Calculated properties

crystal; space group; case; theory; remark; result; observed
Eu₃Sb₅O₁₂; I4̄3m; Mössbauer signal from 151Eu nuclei; r2SCAN meta-GGA; -; isomer shift against EuF3 (Eu) 1.2 mm/s; -
V₂CuZn; Pmma; -; r2SCAN meta-GGA; -; "mean Bader charge (V) 0.30 e; mean Bader charge (Cu) -0.44 e; mean Bader charge (Zn) -0.16 e"; -
ScCo₈; I4/mmm; -; r2SCAN meta-GGA; -; "plasma frequency 4.28 eV; rms Fermi velocity 4.15 ×10⁵ m/s; resistivity times mean free path 14.5 ×10⁻¹⁶ Ω m²; lowest plasma frequency 4.10 eV; highest plasma frequency 4.63 eV; resistivity times mean free path along best axis 10.8 ×10⁻¹⁶ Ω m²"; -
RuIr₅; P4/mmm; Mössbauer signal from 99Ru nuclei; r2SCAN meta-GGA; -; "isomer shift against Ru metal (Ru) -0.12 mm/s; quadrupole coupling (Ru) -0.08 mm/s; field gradient Vzz (Ru) -1.04 ×10²¹ V/m²; field gradient's asymmetry (Ru) 0.00"; -
Mn₂NbGa; P4/mmm; -; r2SCAN meta-GGA; -; states at the Fermi level 0.58 per eV per atom; -
C₆H₁₁O₅N; P1; -; r2SCAN+rVV10; -; "bulk over shear modulus 2.20; longitudinal sound speed 4.85 km/s; transverse sound speed 2.58 km/s; mean sound speed 2.88 km/s; Debye temperature 432 K; minimum lattice thermal conductivity 1.4 W/(m K)"; -
monoclinic silicon diphosphate; -; -; r2SCAN meta-GGA; -; "electron mass (along b) 0.51 m_e; electron mass (at 5° from the normal to the ab plane) 0.54 m_e; electron mass (at 5° from a) 0.56 m_e"; -
C₈H₈Br₂N₂O₃; Cc; -; r2SCAN+SOC; -; "valence spin splitting 21 meV; valence spin splitting coefficient α 0.17 eV Å; conduction spin splitting 0.00 meV"; -
inverse spinel nickel aluminum oxide; Imma; -; r2SCAN+U shifted to the HSE06 gap; -; "refractive index at 589 nm (along a) 1.80; refractive index at 589 nm (along b) 1.80; refractive index at 589 nm (along c) 1.81"; NiAl2O4 (Fd-3m): refractive index 1.875 (at 589 nm)
BaNiSbH2; P63/mmc; -; r2SCAN meta-GGA; -; "field gradient Vzz (Ba) 0.77 ×10²¹ V/m²; field gradient's asymmetry (Ba) 0.00; quadrupole coupling size (Ba) 4.38 MHz; highest NQR line (Ba) 2.19 MHz; field gradient Vzz (Ni) 0.23 ×10²¹ V/m²; field gradient's asymmetry (Ni) 0.00"; -
Sc₂Zr₂CBi₂; I4/mmm; -; r2SCAN meta-GGA; metallic, and in good metals electrons carry most of the heat; "bulk over shear modulus 2.46; longitudinal sound speed 4.11 km/s; transverse sound speed 2.11 km/s; mean sound speed 2.36 km/s; Debye temperature 250 K; minimum lattice thermal conductivity 0.59 W/(m K)"; -
BaCrS₃; Pnma; -; r2SCAN meta-GGA; -; resistivity times mean free path along worst axis 275 ×10⁻¹⁶ Ω m²; -
SrMnBi₂; I4/mmm; -; r2SCAN+rVV10; -; formation energy -0.59 eV/atom; -
Cs₃AcU₂S₉; P3̄m1; -; r2SCAN shifted to the HSE06 gap+SOC; -; "calculated onset above band gap 0.12 eV; onset of direct absorption at 10 per μm 1.40 eV; direct absorption at 589 nm 15 per μm; efficiency of an ideal solar cell 0.5 μm thick by direct absorption 28.8 %"; -
La₂CuAl₃; Fmmm; -; r2SCAN meta-GGA; -; "mean Bader charge (La) 1.37 e; mean Bader charge (Cu) -1.16 e; mean Bader charge (Al) -0.52 e"; -
Cs₂NaYSb₂; Ibam; -; r2SCAN+SOC; -; r2SCAN gap with the coupling 1.48 eV; -
Li₂PdRhF₈; Cmmm; -; HSE06 hybrid DFT; -; calculated least direct gap 1.97 eV; -
C13H8Br2O; Ccc2; -; HSE06 hybrid DFT; -; calculated band gap 3.79 eV; -
Li₃LaTe₃; R3̄; -; r2SCAN+rVV10; -; band centre from the valence band top (filled shells, Te 5p) -1.35 eV; -
Am4Cm6O19; Cm; -; r2SCAN meta-GGA; -; "nearest neighbours (Am–O) 2.21 Å; nearest neighbours (Cm–O) 2.26 Å"; -
SrPdCuSb₂; I4̄m2; -; r2SCAN meta-GGA; -; "states at the Fermi level per eV per atom of its element (Sr 4d) 0.18; states at the Fermi level per eV per atom of its element (Pd 4d) 0.22; states at the Fermi level per eV per atom of its element (Cu 3d) 0.087; states at the Fermi level per eV per atom of its element (Sb 5s) 0.024; states at the Fermi level per eV per atom of its element (Sb 5p) 0.32"; -
C₁₂H₁₃CdNO₆S₂; P2₁; -; r2SCAN+rVV10; -; "electron mass (along b) 3.7 m_e; electron mass (along a) 6.6 m_e"; -
Ca₃Tb₂PuN₆; C2/m; -; r2SCAN meta-GGA; -; site moments without 4f moments (Pu) 2.39 μB; -
V₃S₄ (trivanadium tetrasulfide); C2/m; -; r2SCAN meta-GGA; -; "bulk over shear modulus 1.31; longitudinal sound speed 6.51 km/s; transverse sound speed 4.00 km/s; mean sound speed 4.42 km/s; Debye temperature 515 K; minimum lattice thermal conductivity 1.2 W/(m K)"; -
C₂₀H₃₆NiS₈; P1̄; -; r2SCAN+rVV10; -; "mean Bader basin volume (Ni) 14.8 Å³; mean Bader basin volume (C) 9.1 Å³; mean Bader basin volume (H) 7.0 Å³; mean Bader basin volume (S) 25.1 Å³"; -
La₂PtTe; P6₃/mmc; -; r2SCAN+rVV10; -; "permittivity at 633 nm (ε1) 2.8; permittivity at 633 nm (ε2) 8.0"; -
BaIrAuSb₂; P4/nmm; -; r2SCAN+rVV10; -; "electrons per atom (filled shells, Ba 5p) 6.0; band centre from the Fermi level (filled shells, Ba 5p) -13.36 eV; electrons per atom (filled shells, Ir 5d) 8.3; band centre from the Fermi level (filled shells, Ir 5d) -2.70 eV; electrons per atom (filled shells, Au 5d) 9.7; band centre from the Fermi level (filled shells, Au 5d) -4.58 eV"; -
CaPtGe; Pnma; -; r2SCAN meta-GGA; -; "plasma frequency 4.04 eV; rms Fermi velocity 5.54 ×10⁵ m/s; resistivity times mean free path 17.9 ×10⁻¹⁶ Ω m²; lowest plasma frequency 3.30 eV; highest plasma frequency 4.73 eV; resistivity times mean free path along best axis 13.7 ×10⁻¹⁶ Ω m²"; -
LaIn(AsO₄)₂; I4̄; -; r2SCAN+SOC; -; "valence spin splitting 0.00 meV; conduction spin splitting 0.00 meV"; -
Na₂LiNpI₆; R3; -; HSE06 hybrid DFT; -; calculated band gap 3.47 eV; -
Ti₂GaGe; P2₁/m; -; r2SCAN meta-GGA; -; "interband ε2 (0.5 eV) 27; interband ε2 (0.75 eV) 32; interband ε2 (1 eV) 32; interband ε2 (1.25 eV) 26; interband ε2 (1.5 eV) 21; interband ε2 (2 eV) 17"; -
LaY₂In₆; P6/mmm; -; r2SCAN meta-GGA; -; "permittivity at 633 nm (ε1) -3.1; permittivity at 633 nm (ε2) 26"; -